With GGA-PBE, we obtain for orthorhombic Si2 Ti1 V1 in Pmmm a density of states within about 0.2 eV of the Fermi energy of 0.726 states/eV per atom and an average band velocity magnitude at E_F of 3.741 10⁵ m/s. With DFT-LDA, we obtain for cubic Pt1 Zn2 in Fm-3m a density of states within about 0.2 eV of the Fermi energy of 0.283 states/eV per atom and an average band velocity magnitude at E_F of 10.50 10⁵ m/s. With GGA-PBEsol, we obtain for an atomically thin sheet of S4 V1 W1 (-3% biaxial strain in its plane) a density of states within about 0.2 eV of the Fermi energy of 0.614 states/eV per atom, a strain energy per atom of 27.76 meV atom⁻¹ and an average in-plane stress (tensile positive) of -4.998 N/m. With r2SCAN meta-GGA, we obtain for cubic Cr1 Hf3 N4 in Pm-3m (on the lattice of Hf3TiN4) a density of states within about 0.2 eV of the Fermi energy of 0.256 states/eV per atom, a spin polarisation near the Fermi level of 17.30 %, an arithmetic mean of the Voigt and Reuss shear moduli of 180.2 GPa, an E_VRH of 443.6 GPa, a stiffness matrix element C11 of 581.9 GPa and a stiffness matrix element C12 of 120.7 GPa. With GGA-PBEsol, we obtain for NaCl-type cerium monoxide (remark: doubtful) a density of states within about 0.2 eV of the Fermi energy of 1.277 states/eV per atom. Calculations on rhombohedral Ag1 Br1 Ni1 P1 in R3m with GGA-PBE yield a density of states within about 0.2 eV of the Fermi energy of 0.630 states/eV per atom and an average band velocity magnitude at E_F of 2.706 10⁵ m/s. With GGA-PBEsol, we obtain for monoclinic Al4 Ni3 Pt1 in Pm a density of states within about 0.2 eV of the Fermi energy of 0.355 states/eV per atom. Calculations on tetragonal Al1 La2 Mn1 O6 in P4/mmm (at 16 GPa) with GGA-PBEsol yield a density of states within about 0.2 eV of the Fermi energy of 0.269 states/eV per atom. Calculations on hexagonal Cl1 Nb1 P1 in P-6m2 with DFT-LDA yield a density of states within about 0.2 eV of the Fermi energy of 0.486 states/eV per atom. Calculations on Ag2CuBi in P3m1 (at 2.5 GPa) with r2SCAN meta-GGA (remark: doubtful: the k-mesh, or the interpolation on it, may be too coarse) yield a density of states within about 0.2 eV of the Fermi energy of 0.330 states/eV per atom and an average band velocity magnitude at E_F of 8.958 10⁵ m/s. Calculations on PbTiS3 in Pm-3m (at 1.5 GPa) with revPBE yield a density of states within about 0.2 eV of the Fermi energy of 0.322 states/eV per atom. With GGA-PBEsol, we obtain for WMo4As4P in Cm a density of states within about 0.2 eV of the Fermi energy of 0.442 states/eV per atom. Calculations on In3PSb2 in P3m1 with GGA-PBE yield a density of states within about 0.2 eV of the Fermi energy of 0.060 states/eV per atom. With r2SCAN meta-GGA, we obtain for rhombohedral C2 Hf1 W1 in R-3m a density of states within about 0.2 eV of the Fermi energy of 0.262 states/eV per atom and an average band velocity magnitude at E_F of 6.418 10⁵ m/s. With GGA-PBEsol, we obtain for MnFe6Pt in P4/mmm (+1% uniaxial strain along [110], other dimensions held) a density of states within about 0.2 eV of the Fermi energy of 1.046 states/eV per atom, a spin polarisation near the Fermi level of 18.12 %, a maximum atom-resolved spin moment of 2.433 μB, a strain energy per atom of 0.792 meV atom⁻¹ and a uniaxial stress (tension positive) of 2.527 GPa. Calculations on cubic Au1 Hf1 in Pm-3m (on the lattice of HfCu) with GGA-PBE yield a density of states within about 0.2 eV of the Fermi energy of 1.042 states/eV per atom, an average band velocity magnitude at E_F of 4.653 10⁵ m/s, a stiffness matrix element C11 of 261.0 GPa, a stiffness matrix element C12 of 273.3 GPa and a stiffness matrix element C44 of 69.84 GPa. Calculations on cubic ordered NaIn0.5Al0.5 in F-43m (on the lattice of Na2InGa) with GGA-PBEsol yield a density of states within about 0.2 eV of the Fermi energy of 0.195 states/eV per atom, an average band velocity magnitude at E_F of 6.345 10⁵ m/s, an arithmetic mean of the Voigt and Reuss shear moduli of 18.10 GPa, an E_VRH of 45.54 GPa, a stiffness matrix element C11 of 47.12 GPa and a stiffness matrix element C12 of 23.49 GPa. With DFT-LDA, we obtain for NiAs-type MoN in P63/mmc (-1% uniaxial strain along [1-100]) a density of states within about 0.2 eV of the Fermi energy of 0.454 states/eV per atom, an average band velocity magnitude at E_F of 7.108 10⁵ m/s, a strain energy per atom of 1.618 meV atom⁻¹ and a uniaxial stress (tension positive) of -5.244 GPa. With revPBE, we obtain for rhombohedral Au1 In1 Se1 Te1 in R3m a density of states within about 0.2 eV of the Fermi energy of 0.623 states/eV per atom and an average band velocity magnitude at E_F of 5.788 10⁵ m/s. Calculations on tetragonal perovskite monostrontium ruthenate in I4/mcm (+1.5% biaxial strain in the (001) plane) with PW91 yield a density of states within about 0.2 eV of the Fermi energy of 0.582 states/eV per atom, a spin polarisation near the Fermi level of -20.91 % and a maximum atom-resolved spin moment of 0.995 μB. When unstrained SrRuO3 (perovskite, Pnma) is measured, the ordered moment is 1.4 μB (for Ru, neutron diffraction). Calculations on hexagonal S2 Se2 Ta1 W1 in P-6m2 (+1.5% biaxial strain in the (0001) plane) with r2SCAN+D3(BJ) yield a density of states within about 0.2 eV of the Fermi energy of 0.423 states/eV per atom, a strain energy per atom of 6.979 meV atom⁻¹ and a half-trace of the in-plane stress tensor (compression negative) of 3.693 GPa. With DFT-LDA, we obtain for tetragonal Cd7 Sn1 in P4/mmm (+3% shear strain between [001] and [100]) a density of states within about 0.2 eV of the Fermi energy of 0.330 states/eV per atom and a shear stress component of -0.120 GPa. With r2SCAN meta-GGA, we obtain for cubic Ag1 Mo3 in Pm-3m a density of states within about 0.2 eV of the Fermi energy of 0.556 states/eV per atom and an average band velocity magnitude at E_F of 6.774 10⁵ m/s. Calculations on rock salt tantalum(IV) carbide in Fm-3m with GGA-PBEsol yield a density of states within about 0.2 eV of the Fermi energy of 0.312 states/eV per atom and an average band velocity magnitude at E_F of 9.621 10⁵ m/s.